Calculated properties

| Crystal | System | Method | Remark | E_bind (EF at Ge VBM, relative to interstitial H at 7.2 Å depth in Ge, positive = bound) [eV] | BE vs. interstitial H at depth 7.2 Å in Ge (EF at Ge midgap, positive = bound) [eV] | Hydrogen binding energy relative to its interstitial position 7.2 Å into the germanium (Fermi energy at the conduction-band minimum of Ge, positive if favourable) [eV] |
|---|---|---|---|---|---|---|
| Ge dangling bond (backed by three Ge) with added H near the interface of nitrided GeO2 on Ge(001) | depth in Ge = 0.9 Å, relative to interface 1 | hybrid DFT (HSE06) | one site in one model; a lower structure may be missing; not checked against measurements | 1.99 | 1.99 | 1.35 |